Calculated properties

| Formula | Symmetry | Case | Theory | Remark | Result |
|---|---|---|---|---|---|
| [GeF₆]²⁻(aq) | - | S = 0 state in an octahedral environment | ωB97M-V/SMD//B3LYP-D4 with no outer waters | - | E_HOMO -11.811 eV; lowest unoccupied MO energy (orbital may be spatially diffuse) 0.972 eV; solvation energy ΔE_solv in implicit solvent -860.0 kJ/mol; dipole moment (origin at the center of mass) 0.01 D |
| bare TiC(100) | - | HfCl4 adsorbed on a full inhibitor layer of butanethiol (bound by BuSH → C4H9S* + H*; 2.5 per nm²), 1.21 nm² cell | transition-state theory on optB88-vdW//r2SCAN+rVV10 | not checked against measurements; with estimated vibrations | Arrhenius activation energy of molecular desorption at 250 °C 2.47 eV; log10 of the rate constant for non-dissociative desorption in s⁻¹ at 150 °C -11.7; log10 of the rate constant for non-dissociative desorption in s⁻¹ at 250 °C -6.1; log10 of the rate constant for non-dissociative desorption in s⁻¹ at 350 °C -2.3 |
| amorphous Al₂O₃ capacitor with TiN(001) electrodes | - | Al atom (bonded to 4 O at 1.86 to 1.99 Å and 1 N at 1.92 Å; 2.1 Å into the amorphous Al2O3 from the electrode's outer plane) in a stack | PBEsol ΔSCF on r2SCAN geometries | atoms' shifts narrowly missed their lab check; one small model of the interface; the stack has a lower, rebuilt form; the shift's zero is unsure by a few tenths of an eV; the frozen core made Al's shifts 12% off in test molecules | Al 2p core-electron binding energy shift (ΔCEBE), zeroed at the mean for amorphous Al₂O₃ lying 3 to 5.5 Å from the metal -0.20 eV; Al 2p binding energy shift due to initial-state effects, relative to the mean over Al atoms in the amorphous Al₂O₃ lying 3 to 5.5 Å from the metal 0.35 eV; final-state contribution to the Al 2p core-level shift relative to the mean line in amorphous Al₂O₃ 3 to 5.5 Å from the metal -0.55 eV |
| thermal ALD of Mo on Mo(110) from MoOCl3, then NH3, then H2 | - | doses: 10 Pa for 2 s then 100 Pa for 10 s then 100 Pa for 10 s, with 5 s purges | a mean-field microkinetic model on optB88-vdW//rev-vdW-DF2 (worse than guessing on published processes) | this model missed its lab check; saturation is unsure, as dense layers rebuild the surface; no growth of Mo, with solid MoN favoured; that may be false, as this functional puts deposition too far uphill; the outcome rests on a by-product's vapour pressure, which is very unsure | net growth per cycle (GPC) of Mo at 100 °C 0.00 atoms/nm² |
| amorphous gallium zinc oxide with an atomic Ga:Zn ratio of 5:1 | - | O atom (bonded to 3 Ga; 2.48 Å from the defect) at an O vacancy (charge 0; the missing O was bonded to 3 Ga; nearest metals Ga at 1.6 Å, Ga at 1.6 Å, Ga at 2.3 Å, Ga at 3.3 Å and Ga at 3.7 Å) | r2SCAN meta-GGA | such values missed their lab check; a learned potential made the glass | nuclear quadrupole coupling constant C_Q of ¹⁷O 5.11 MHz; electric field gradient asymmetry parameter 0.81 |
| Si(100)-(2×1), with one H on each dimer atom | - | surface Si atom (bonded to H and 2 Si, and to Si of the adsorbate; 0.1 Å above the adsorbate-free surface's top heavy atom; one of 2 alike) beside reacted SiH2 (inserted into a surface Si-Si bond), coverage 0.85 per nm² | r2SCAN ΔSCF on r2SCAN+rVV10 geometries | its lab check passed, but had no case like this; other products may be lower | silicon 2p3/2 ionisation energy referred to the adsorbate-free surface's vacuum level after calibration against a single measured line 104.13 eV; Si 2p3/2 binding energy shift relative to the substrate peak 0.28 eV; Si 2p3/2 core-level shift excluding final-state screening, relative to the same line of the substrate -0.10 eV; final-state relaxation term in BE(Si 2p3/2) − BE(substrate Si 2p3/2) 0.38 eV |
| O interstitial in amorphous InGaZnO₄ (cooling rate 270 K/ps) | - | at a site where it rests at charge 0 as a peroxide ion, with O bonded to Ga at 1.98 Å, Ga at 2.12 Å, and O bonded to In at 2.09 Å, In at 2.22 Å, Fermi level at the conduction band minimum, against ½O2 | HISS | a learned potential made the glass; not checked against measurements, and a related check on crystals missed; a single hole may be bound too weakly; one site in one model; a lower form of another sort isn't counted | E_f (q = -1) -0.23 eV |
| an isolated pair of neutral Ga atoms | - | lowest electronic state found, relative to the separate atoms | scalar-relativistic ωB97M-V | not checked against measurements | potential energy of interaction with the atoms 0.25 Å apart 9829.2 eV; potential energy of interaction with the atoms 0.3 Å apart 6469.5 eV; potential energy of interaction with the atoms 0.35 Å apart 4302.4 eV; potential energy of interaction with the atoms 0.4 Å apart 2920.4 eV; potential energy of interaction with the atoms 0.45 Å apart 2062.6 eV; potential energy of interaction with the atoms 0.5 Å apart 1507.5 eV |
| CaF2 | Fm-3m | fluorite-type structure, in tension along [100], other stresses relaxed | r2SCAN meta-GGA | not checked against measurements; in r2SCAN an instability sets in before the peak | ε_eng at peak tensile stress 50 % |
| gaseous LaCp | - | name: (cyclopentadienyl)lanthanum | ωB97M-V//ωB97X-D3(BJ) | - | contribution of lanthanum 5d atomic orbitals to the molecular orbital holding the excess electron in the relaxed anion 73 %; contribution of lanthanum 6s atomic orbitals to the molecular orbital holding the excess electron in the relaxed anion 12 %; contribution of carbon 2p atomic orbitals to the molecular orbital holding the excess electron in the relaxed anion 8 %; portion of the geometry-optimised anion's extra-electron orbital falling outside the shells occupied in the free atoms 8 %; root-mean-square orbital radius r_rms of the excess electron (relaxed anion) 2.2 Å |
| reaction Ru(PhEt)(chd)* → Ru(cyclo[C(CHCH3)CHCHCHCHCH])(chd)* + H* on Ru(0001) precovered with 7.5 NH per nm² | - | 1.59 nm² cell, PhEt: ethylbenzene, chd: 1,3-cyclohexadiene | harmonic transition-state theory on r2SCAN+rVV10//rev-vdW-DF2 | the same calculation in rev-vdW-DF2 missed its lab check on clean surfaces' barriers; may be too fast, as any rise to the separated fragments isn't counted | decadic logarithm of the forward rate coefficient in s⁻¹ at 200 °C 11.9; decadic logarithm of the forward rate coefficient in s⁻¹ at 300 °C 12.0; decadic logarithm of the forward rate coefficient in s⁻¹ at 400 °C 12.1 |
| CHNH* ⟶ HCN* + H* at the Al-terminated (110) facet of γ-phase TiAl | - | - | harmonic transition-state theory on optB88-vdW//rev-vdW-DF2 | the same calculation in rev-vdW-DF2 missed its lab check on barriers | decadic logarithm of the forward rate coefficient in s⁻¹ at 200 °C 9.8; decadic logarithm of the forward rate coefficient in s⁻¹ at 300 °C 10.4; decadic logarithm of the forward rate coefficient in s⁻¹ at 400 °C 10.9; 300 °C reverse rate constant per site at unit coverages, log10(k/s⁻¹) 1.7 |
| amorphous SiO2 with 4.1 OH per nm² | - | reaction O-H* + HfCp(NMe2)3 → O-Hf(NMe2)3* + CpH (HfCp(NMe2)3 = (cyclopentadienyl)tris(dimethylamido)hafnium), 1.45 nm² cell | r2SCAN+rVV10 | not checked against measurements; includes a surface proton's move; one patch of a glass that a learned potential made; the slab has a lower form | energy of the adsorbed products relative to the separated reactants -1.08 eV; reaction energy including product desorption, relative to the separated reactants -0.67 eV; product desorption energy 0.41 eV |
| *SiI₂CH₃ → *CH₃ + *SiI₂ on the Si-terminated (10-12) facet of TaSi₂ | - | - | r2SCAN+rVV10//rev-vdW-DF2 | the same calculation in rev-vdW-DF2 missed its lab check | activation barrier relative to the adsorbed reactant 1.02 eV |
| the gas-phase dissociation PS2 → PS + S | - | - | r2SCAN-D4//ωB97X-D3(BJ) | not checked against measurements | BDE at 0 K 3.52 eV |
| TiSi₂ (titanium disilicide) | Fddd, No. 70 | freestanding 1.07-nm-thick (001)-oriented thin film, slab of 5 atomic planes at 300 K, current flow parallel to [1-10], indexed with a shortest and c longest | r2SCAN meta-GGA | not checked against measurements; magnetic here, unlike the bulk, perhaps spuriously; functionals differ widely on its moments | width-normalised ballistic conductance for a chemical potential shift of -0.2 eV 4.97 G₀/nm; width-normalised ballistic conductance for a chemical potential shift of -0.1 eV 4.40 G₀/nm; width-normalised ballistic conductance for a chemical potential shift of +0.1 eV 5.78 G₀/nm; width-normalised ballistic conductance for a chemical potential shift of +0.2 eV 6.16 G₀/nm |